Crystal; System; Theory; ΔE_mix vs. isostructural 2D SnBiSbTe4 and 2D GeBiSbTe4 [meV/atom]
ordered Sn0.5Ge0.5BiSbTe4; 2D sheet; DFT (PBE); 2.644